Simulation summary

Within DFT-r2SCAN, ordered CuGaS0.5Te1.5 (C2, no. 5) (+2% (001) biaxial strain) is found to have an energy relative to the unstrained cell of 6.029 meV/atom and a mean in-plane stress, positive in tension of 1.900 GPa.